Calculated properties

AM05 predicts that Li3NbS2Se2 (Cmm2, no. 35) (+0.8% (100) biaxial strain) has a computed band gap of 2.50 eV.
HSE06 gives Sr2Ca2Sb2Se (I4/mmm) (on the lattice of Ba2Ca2Sb2Se) a computed band gap of 1.51 eV.
HSE06 predicts that LaScO2Se (Cmcm, no. 63) (uniaxially strained by +2.4% along [100]) has a computed band gap of 3.05 eV.
LC-ωPBE gives cubic Cu3N (+1.6% (110) biaxial strain) a computed band gap of 4.84 eV. Experiment gives unstrained Cu3N (anti-ReO3, Pm-3m) an optical gap of 1.92 eV (UV-vis absorption).
PBEsol gives TaCo5Zn4 (P4/mmm, no. 123) a computed band gap of 0.00 eV.
HSE06 predicts that V2SnO6 (P-31m, no. 162) (non-spin-polarized) has a computed band gap of 0.00 eV.
LDA gives Cs2PtC6N6 (P-31m, no. 162) a computed band gap of 5.78 eV.
PBEsol gives Nb6Co7 μ phase (uniaxially strained by -1% along [0001]) a computed band gap of 0.00 eV.